Compound & Symmetry & measured & Method & Theoretical band gap [eV] \\
\hline
Y6ScIn3 & P21/m & - & r2SCAN meta-GGA & 0.00 \\
Cs$_{2}$PuTa$_{3}$O$_{12}$ & R$\bar{3}$m, #166 & - & r²SCAN+U & 1.43 \\
Na$_{3}$Mn$_{2}$TaSe$_{6}$ & C2/m, #12 & - & r2SCAN meta-GGA & 0.55 \\
C$_{17}$H$_{16}$O$_{4}$S & Cc, #9 & - & HSE06 hybrid DFT & 4.42 \\
C$_{8}$H$_{15}$N$_{3}$O$_{2}$S & P$\bar{1}$, #2 & - & HSE06 hybrid DFT & 4.15 \\
Ga$_{2}$Al & Cmmm, #65 & - & r2SCAN meta-GGA & 0.00 \\
ScSeS & P2$_{1}$, #4 & - & HSE06 hybrid DFT & 0.00 \\
Y2IrTe & R-3m & - & r²SCAN+rVV10 & 0.00 \\
Cu$_{2}$AuGeS$_{4}$ & I$\bar{4}$2m, #121 & - & r2SCAN meta-GGA & 0.00 \\
CsBePuS$_{3}$ & P2$_{1}$/m, #11 & - & HSE06 hybrid DFT & 2.30 \\
TiPtAl & P-62m & - & r2SCAN meta-GGA & 0.00 \\
SrFe$_{2}$F$_{6}$ & C2/m, #12 & - & HSE06 hybrid DFT & 3.61 \\
Nb$_{2}$FeSi$_{3}$ & P6$_{3}$/mmc, #194 & - & HSE06 hybrid DFT & 0.00 \\
xenotime YPO$_{4}$ & I4$_{1}$/amd, #141 & band gap = 8.1 eV & HSE06 hybrid DFT & 7.83 \\
Co$_{2}$Zn & Cmcm, #63 & - & HSE06 hybrid DFT & 0.00 \\
Ni$_{14}$PdPt & Amm2, #38 & - & r2SCAN meta-GGA & 0.00 \\